DFT results

- monoclinic NaLiCd3O4 [Cm, #8]: DFT (PBEsol) shear modulus (Hill average) 18.20 GPa, Young's modulus (Hill average) 50.20 GPa, Poisson's ratio (Hill average) 0.379, longitudinal speed of sound in a polycrystal 4.048 km/s, transverse speed of sound in a polycrystal 1.788 km/s